NbVO5 (Pnma) | r²SCAN+rVV10 | compression modulus 40 GPa
ScTi5N4 (Fddd) | DFT-PBEsol | formation energy per atom -1.68 eV/atom